Computed values

We ran r²SCAN on LaCoSi$_{3}$ [I4mm] and found that its reflectance dip wavelength is 390 nm and its reflectivity at the dip wavelength is 47 %. We ran r²SCAN on Zr$_{4}$Ru$_{2}$In$_{5}$ [P2/m] and found that its reflectance dip wavelength is 420 nm and its reflectivity at the dip wavelength is 49 %. We ran r2SCAN+rVV10 on LaIn$_{2}$Sb$_{2}$ [Cmcm] and found that its reflectance dip wavelength is 540 nm and its reflectivity at the dip wavelength is 60 %. When ordered Mo$_{2}$In$_{0.5}$Ga$_{0.5}$C [P$\bar{6}$m2] is calculated with r²SCAN, the reflectance dip wavelength is 550 nm and the reflectivity at the dip wavelength is 41 %. When Ba2Mg4AgIn3 [P-4m2] is calculated with r²SCAN, the reflectance dip wavelength is 510 nm and the reflectivity at the dip wavelength is 44 %. When Au2ZnAl [C2/m] is calculated with r²SCAN, the reflectance dip wavelength is 700 nm and the reflectivity at the dip wavelength is 71 %. When AgNb$_{2}$Te$_{4}$ [Pm] is calculated with r2SCAN+rVV10, the reflectance dip wavelength is 620 nm and the reflectivity at the dip wavelength is 34 %. We ran r²SCAN on SrAu$_{3}$Sn [I4mm] and found that its reflectance dip wavelength is 600 nm and its reflectivity at the dip wavelength is 66 %. We ran r²SCAN on Co₂TiMg [P4/mmm] and found that its reflectance dip wavelength is 400 nm and its reflectivity at the dip wavelength is 48 %. When Y$_{2}$NbRu$_{3}$ [Cmmm] is calculated with r²SCAN, the reflectance dip wavelength is 450 nm and the reflectivity at the dip wavelength is 50 %. When AuBe5-type LuCu$_{5}$ is calculated with r²SCAN, the reflectance dip wavelength is 740 nm and the reflectivity at the dip wavelength is 50 %. We ran r²SCAN on Ta2Al5Ge5 [Cmcm] and found that its reflectance dip wavelength is 660 nm and its reflectivity at the dip wavelength is 53 %. We ran r²SCAN on Hf$_{3}$Mo$_{3}$As$_{2}$P [P$\bar{6}$2m] and found that its reflectance dip wavelength is 430 nm and its reflectivity at the dip wavelength is 50 %. When LaMgZn$_{2}$Ge$_{2}$ [P$\bar{3}$m1] is calculated with r²SCAN, the reflectance dip wavelength is 530 nm and the reflectivity at the dip wavelength is 50 %. When ZrV$_{2}$B$_{2}$ [I4/mmm] is calculated with r²SCAN, the reflectance dip wavelength is 660 nm and the reflectivity at the dip wavelength is 50 %. When EuPd$_{3}$B [Pm$\bar{3}$m] is calculated with r²SCAN, the reflectance dip wavelength is 720 nm and the reflectivity at the dip wavelength is 38 %. We ran r²SCAN on CeRh$_{3}$ [Pm$\bar{3}$m] and found that its reflectance dip wavelength is 500 nm and its reflectivity at the dip wavelength is 39 %. We ran r²SCAN on BaIrAsF [P4/nmm] and found that its reflectance dip wavelength is 410 nm and its reflectivity at the dip wavelength is 26 %. We ran r²SCAN on Y$_{2}$Cu$_{2}$Se [R$\bar{3}$m] and found that its reflectance dip wavelength is 520 nm and its reflectivity at the dip wavelength is 17 %. When Ta2NiRh2 [Cmc21] is calculated with r²SCAN, the reflectance dip wavelength is 600 nm and the reflectivity at the dip wavelength is 47 %. We ran r²SCAN on Sc$_{5}$Ru$_{4}$Pt [P4/mmm] and found that its reflectance dip wavelength is 440 nm and its reflectivity at the dip wavelength is 38 %. We ran r²SCAN on LaY$_{3}$Cu$_{4}$ [P4/mmm] and found that its reflectance dip wavelength is 450 nm and its reflectivity at the dip wavelength is 34 %. We ran r²SCAN on Y$_{3}$CuAl$_{5}$ [P$\bar{6}$2m] and found that its reflectance dip wavelength is 390 nm and its reflectivity at the dip wavelength is 51 %. We ran r2SCAN+rVV10 on zirconium monochloride (ZrCl) [R$\bar{3}$m] and found that its reflectance dip wavelength is 440 nm and its reflectivity at the dip wavelength is 37 %. We ran r²SCAN on Y$_{8}$P$_{3}$SeS$_{4}$ [R$\bar{3}$m] and found that its reflectance dip wavelength is 560 nm and its reflectivity at the dip wavelength is 5 %. We ran r²SCAN on Sc$_{6}$GaSb$_{2}$ [P$\bar{6}$2m] and found that its reflectance dip wavelength is 480 nm and its reflectivity at the dip wavelength is 36 %. When Lu$_{3}$BC$_{3}$ [Cmcm] is calculated with r²SCAN, the reflectance dip wavelength is 420 nm and the reflectivity at the dip wavelength is 28 %. When Zr$_{2}$AgZn$_{2}$ [P4/mbm] is calculated with r²SCAN, the reflectance dip wavelength is 430 nm and the reflectivity at the dip wavelength is 47 %. We ran r²SCAN on Ti$_{2}$MnRh [P4/mmm] and found that its reflectance dip wavelength is 630 nm and its reflectivity at the dip wavelength is 55 %. We ran r²SCAN on Ca$_{7}$In$_{3}$N$_{2}$ [Cmmm] and found that its reflectance dip wavelength is 650 nm and its reflectivity at the dip wavelength is 33 %. We ran r²SCAN on ZnNb$_{6}$S$_{8}$ [P$\bar{3}$] and found that its reflectance dip wavelength is 660 nm and its reflectivity at the dip wavelength is 39 %. We ran r²SCAN on Sc$_{6}$NbTe$_{2}$ [P$\bar{6}$2m] and found that its reflectance dip wavelength is 460 nm and its reflectivity at the dip wavelength is 40 %.